According to r2SCAN+rVV10, tetragonal KF2 (space group I4/mmm) has a volume of 17 Å³/atom.